Within DD-PBE0 on HSE06 geometries, Sc_Zr–Nb_Zr in monoclinic ZrO2 (P21/c) (charge -1, spin 1/2, about C1 symmetry, nucleus: Zr with 7 O at 2.06 to 2.27 Å, 3.32 Å from the atom with the most spin) (remark: hardly checked against measurements for such a metal; the isotropic part lacks core polarization) is found to have an axial ⁹¹Zr hyperfine coupling b (A∥ = a + 2b) of -0.39 MHz.